Calculated properties

hybrid DFT (HSE06) run on m-HfO₂, Y_Hf-F_O complex, charge +1, spin 1/2, on the O site with 3 Hf at a mean 2.08 Å, about C1 symmetry, nucleus: F with 2 Hf at 2.11 to 2.26 Å and 1 Y at 2.23 Å, part of the defect, 2.82 Å from the atom with the most spin (remark: in a test radical the isotropic part was over 25% off the all-electron value) finished: principal value of A(¹⁹F) with the smallest magnitude = -3.69 MHz, ¹⁹F principal hyperfine coupling constant (intermediate in magnitude) = -4.01 MHz, principal value of A(¹⁹F) with the largest magnitude = 10.1 MHz, core-electron contribution A1c to the ¹⁹F Fermi contact term = -1.70 MHz